Within r²SCAN+rVV10 shifted to the HSE06 gap, C<sub>10</sub>H<sub>10</sub>BCl<sub>2</sub>F<sub>4</sub>Mo (space group Pmmn, orthorhombic) is found to have a refractive index in the long-wavelength limit of 1.82, a clamped-ion dielectric permittivity ε(∞) of 3.30, an index of refraction at 589 nm of 1.86, an optical birefringence (λ → ∞) of 0.106, a Δn(589 nm) of 0.115 and an energy at which direct absorption first reaches 1 per micrometre of 2.73 eV. Pt<sub>3</sub>Zn<sub>7</sub> (space group C2/m, monoclinic) was studied in DFT (r2SCAN), where its electronic DOS at the Fermi energy equals 0.30 per eV per atom. Within DFT (r2SCAN), Sc<sub>4</sub>PbC<sub>2</sub>Bi (space group P-6m2, hexagonal) is found to have an EFG V<sub>zz</sub> (Pb) of -88.2 ×10²¹ V/m², an EFG asymmetry parameter η at the Pb site of 0.00, an EFG V<sub>zz</sub> (C) of 0.52 ×10²¹ V/m², an EFG asymmetry parameter η at the C site of 0.00, an EFG V<sub>zz</sub> (Bi) of -79.6 ×10²¹ V/m² and an EFG asymmetry parameter η at the Bi site of 0.00. Within DFT (r2SCAN), Y<sub>2</sub>MnCo<sub>2</sub> (space group Immm, orthorhombic) is found to have a net magnetization of 0.0 μB per atom. Within DFT (r2SCAN), TaNbAu (space group P2<sub>1</sub>/m, monoclinic) is found to have a ⟨q<sub>Bader</sub>⟩(Ta) of 0.21 e, a ⟨q<sub>Bader</sub>⟩(Nb) of 0.71 e and a ⟨q<sub>Bader</sub>⟩(Au) of -0.93 e. Within DFT (r2SCAN), La<sub>2</sub>MgCoSn (space group P4/mmm, tetragonal) is found to have a cell volume per atom of 27 Å³/atom. Ruddlesden-Popper Sr<sub>2</sub>ZrO<sub>4</sub> (space group I4/mmm, tetragonal) was studied in r²SCAN shifted to the HSE06 gap, where its refractive index in the long-wavelength limit equals 1.91, its clamped-ion dielectric permittivity ε(∞) equals 3.64, its index of refraction at 589 nm equals 1.94, its optical birefringence (λ → ∞) equals 0.041, its Δn(589 nm) equals 0.043 and its Abbe number equals 38. Ti2Fe2IrPtAl2 (space group P-4m2) was studied in DFT (r2SCAN), where its ⟨q<sub>Bader</sub>⟩(Ti) equals 1.48 e, its ⟨q<sub>Bader</sub>⟩(Fe) equals -0.61 e, its ⟨q<sub>Bader</sub>⟩(Ir) equals -2.92 e, its ⟨q<sub>Bader</sub>⟩(Pt) equals -2.67 e and its ⟨q<sub>Bader</sub>⟩(Al) equals 1.92 e. ZnScMo<sub>3</sub>O<sub>8</sub> (space group Cc, monoclinic) was studied in r²SCAN+U, where its bulk modulus K equals 148 GPa. Within DFT (r2SCAN), Li2PbSiSe2S2 (space group C2) is found to have an EFG V<sub>zz</sub> (Si) of 0.47 ×10²¹ V/m², an EFG asymmetry parameter η at the Si site of 0.96, an EFG V<sub>zz</sub> (Se) of 23.5 ×10²¹ V/m², an EFG asymmetry parameter η at the Se site of 0.74, an EFG V<sub>zz</sub> (S) of 10.1 ×10²¹ V/m² and an EFG asymmetry parameter η at the S site of 0.57. Pa<sub>3</sub>PuO<sub>8</sub> (space group Pm-3m, cubic) was studied in DFT (r2SCAN), where its net magnetization equals 0.6 μB per atom. Within DFT (r2SCAN), zinc fluoride (space group P4<sub>2</sub>/nmc, tetragonal) is found to have an avg. Bader vol. (Zn) of 8.9 Å³ and an avg. Bader vol. (F) of 12.2 Å³. Within DFT (r2SCAN), Ti8MnSi2 (space group Immm) is found to have a formation energy of -0.3 eV per atom. ErHg<sub>3</sub> (space group P6<sub>3</sub>/mmc, hexagonal) was studied in DFT (r2SCAN), where its imaginary dielectric function ε<sub>2</sub> (interband only) at 0.5 eV equals 107, its imaginary dielectric function ε<sub>2</sub> (interband only) at 0.75 eV equals 62, its imaginary dielectric function ε<sub>2</sub> (interband only) at 1 eV equals 48, its imaginary dielectric function ε<sub>2</sub> (interband only) at 1.25 eV equals 35, its imaginary dielectric function ε<sub>2</sub> (interband only) at 1.5 eV equals 27 and its imaginary dielectric function ε<sub>2</sub> (interband only) at 2 eV equals 13. Ti<sub>4</sub>C<sub>3</sub> (space group R-3m, rhombohedral) was studied in DFT (r2SCAN), where its imaginary dielectric function ε<sub>2</sub> (interband only) at 0.5 eV equals 35, its imaginary dielectric function ε<sub>2</sub> (interband only) at 0.75 eV equals 33, its imaginary dielectric function ε<sub>2</sub> (interband only) at 1 eV equals 29, its imaginary dielectric function ε<sub>2</sub> (interband only) at 1.25 eV equals 22, its imaginary dielectric function ε<sub>2</sub> (interband only) at 1.5 eV equals 21 and its imaginary dielectric function ε<sub>2</sub> (interband only) at 2 eV equals 19. Cs<sub>3</sub>Ag<sub>2</sub>CdF<sub>9</sub> (space group P-3m1, trigonal) was studied in DFT (r2SCAN), where its theoretical smallest valence-to-conduction band separation at the same k-point equals 0.16 eV. Within DFT (r2SCAN), La2Ir4AlGe3 (space group P-4m2) is found to have a mean imaginary dielectric constant ε₂ due to interband transitions at wavelengths of 800 to 2500 nm of 31. Rb3H2I (space group P-3m1) was studied in r²SCAN+rVV10, where its m*<sub>DOS</sub> (electrons) equals 0.85 m0, its effective density of states in the conduction band at 300 K equals 2e+19 cm^-3, its splitting between the lowest and second-lowest conduction bands equals 1.05 eV, its hole effective mass equals 2.8 m0, its m<sub>dh</sub>* equals 3.7 m0 and its valence-band effective DOS at 300 K equals 1.7e+20 cm^-3. NiPt<sub>9</sub>Al<sub>2</sub> (space group P4/mmm, tetragonal) was studied in DFT (r2SCAN), where its DOS at E<sub>F</sub> with SOC equals 0.92 per eV per atom and its E<sub>coh</sub> (SOC) equals 5.31 eV per atom. Within DFT (r2SCAN), Mg<sub>4</sub>AuIn<sub>3</sub> (space group P4/mmm, tetragonal) is found to have a bulk modulus K of 52 GPa. ScTaC<sub>2</sub> (space group R-3m, rhombohedral) was studied in DFT (r2SCAN), where its formation energy equals -0.8 eV per atom. Within DFT (r2SCAN), Ni<sub>8</sub>Al<sub>2</sub>Sb (space group C2/m, monoclinic) is found to have a cell volume per atom of 12 Å³/atom. Mg<sub>2</sub>Nb<sub>2</sub>O<sub>7</sub> (space group P-1, triclinic) was studied in DFT (r2SCAN), where its m*<sub>DOS</sub> (electrons) equals 6.9 m0, its effective density of states in the conduction band at 300 K equals 4.6e+20 cm^-3, its splitting between the lowest and second-lowest conduction bands equals 0.05 eV, its hole effective mass equals 4.2 m0, its m<sub>dh</sub>* equals 4.5 m0 and its valence-band effective DOS at 300 K equals 2.4e+20 cm^-3. Within DFT (r2SCAN), YAu<sub>4</sub>Zn (space group C2/m, monoclinic) is found to have a cell volume per atom of 20 Å³/atom. Pt<sub>5</sub>Ge (space group C2/m, monoclinic) was studied in DFT (r2SCAN), where its formation energy equals -0.1 eV per atom. Within r²SCAN+rVV10, K3Na2TlBr6 (space group C2/m) is found to have an EFG V<sub>zz</sub> (Na) of 0.156 ×10²¹ V/m², an EFG asymmetry parameter η at the Na site of 0.64, an absolute value of the nuclear quadrupole coupling constant of sodium of 0.393 MHz, a highest nuclear quadrupole resonance frequency of sodium of 0.210 MHz, an EFG V<sub>zz</sub> (Tl) of -3.61 ×10²¹ V/m² and an EFG asymmetry parameter η at the Tl site of 0.61. Nd<sub>3</sub>FeGaS<sub>7</sub> (space group P6<sub>3</sub>, hexagonal) was studied in DFT (r2SCAN) (remark: 4f levels left out; 4f moments left out), where its band gap pressure coefficient equals -12.8 meV/GPa, its theoretical ∂E<sub>g</sub>/∂(ln V) equals 0.80 eV, its theoretical direct-gap volume deformation potential a<sub>V</sub> equals 0.24 eV, its log-log slope of magnetic moment versus volume equals 0.16 and its bulk modulus equals 62.5 GPa. Within DFT (r2SCAN), CaInGa<sub>6</sub> (space group Pmm2, orthorhombic) is found to have a reflectance at a wavelength of 450 nm of 74 %, a reflectance at a wavelength of 550 nm of 76 %, a reflectance at a wavelength of 633 nm of 75 % and a reflectance at a wavelength of 650 nm of 75 %. Within DFT (r2SCAN), Rb<sub>4</sub>SrF<sub>6</sub> (space group R-3c, rhombohedral) is found to have a Sr–F nearest-neighbor distance of 2.39 Å and a Rb–F nearest-neighbor distance of 2.77 Å. PdAsTe (space group P2<sub>1</sub>3, cubic) was studied in DFT (r2SCAN), where its ⟨q<sub>Bader</sub>⟩(Pd) equals -0.13 e, its ⟨q<sub>Bader</sub>⟩(As) equals 0.04 e and its ⟨q<sub>Bader</sub>⟩(Te) equals 0.09 e. Within DFT (r2SCAN), YCo<sub>4</sub>B<sub>4</sub> (space group P4<sub>2</sub>/nmc, tetragonal) is found to have a log-log slope of magnetic moment versus volume of 2.50 and a bulk modulus of 233 GPa. Within DFT (r2SCAN), La<sub>2</sub>ScAl<sub>3</sub> (space group R-3m, rhombohedral) is found to have a ⟨q<sub>Bader</sub>⟩(La) of 1.03 e, a ⟨q<sub>Bader</sub>⟩(Sc) of 1.21 e and a ⟨q<sub>Bader</sub>⟩(Al) of -1.09 e.